Calculated properties

At the PBEsol ΔSCF on HSE06 geometries level, a Zn atom (bonded to 3 O at 1.97 to 2.19 Å and 1 Ga at 2.39 Å; 1.9 Å from the defect's centre; 0.2 Å into the amorphous InGa3Zn2O8 from the interface) at an O vacancy (charge 0; 0.2 Å into the amorphous InGa3Zn2O8 from the interface) in a stack of amorphous Al$_2$O$_3$ film on amorphous InGa$_3$Zn$_2$O$_8$ (remark: atoms' shifts narrowly missed their lab check; one small model of the interface) shows a change in the same atom's Zn 2p binding energy on introducing the defect of -0.13 eV, an initial-state component of the Zn 2p CLS vs. the same atom in the defect-free cell of 0.40 eV and a final-state contribution to the Zn 2p core-level shift relative to the same atom without the defect of -0.53 eV.

According to transition-state theory with Eckart tunneling on PBE0-D3(BJ)//ωB97X-D3(BJ), the reaction of MoO$_2$BrI with HI to form MoO$_2$I$_2$ and HBr in the gas phase (remark: the same calculation in ωB97M-V missed its lab check on rates) has a log10 k$_{HPL}$ at 100 °C (k in cm³/molecule/s) of -20.0, a log10 k$_{HPL}$ at 200 °C (k in cm³/molecule/s) of -18.6, a log10 k$_{HPL}$ at 300 °C (k in cm³/molecule/s) of -17.7 and a log10 k$_{HPL}$ at 400 °C (k in cm³/molecule/s) of -17.1.

At the transition-state theory on r2SCAN+rVV10 level, the reaction Si-O + NH3 → Si-NH2 + H-O of one molecule with one Si-O bond in a-TiSi$_2$O$_6$ (at one 1.63 Å bond picked as typical, with the attacked Si bonded to 4 O, and the leaving O to 2 Si at an angle of 126° to the bond) (remark: not checked against measurements; a learned potential made the glass; other bonds change too; may be several orders of magnitude too high; the search is unsure in glasses with a metal; counted from a lower form of the glass; no tunnelling or back reaction) shows a decadic logarithm of the rate in s⁻¹, normalised per bond, with the dissolved molecules in equilibrium with 1 bar of gas at 25 °C of -25.3.

At the r2SCAN+rVV10 level, ZrCp(NMe2)3 adsorbed on hydroxylated β-Ga2O3(010), with 5.8 terminal OH and 5.8 bridging OH per nm² (coverage 0.73 per nm², intact) shows a minimum H-bond length, surface O-H···N (H···acceptor distance) of 1.74 Å, a largest change in Zr-C bond length on adsorption of -0.088 Å, a largest change in Zr-N bond length on adsorption of 0.069 Å and a largest change in C-N bond length on adsorption of 0.012 Å.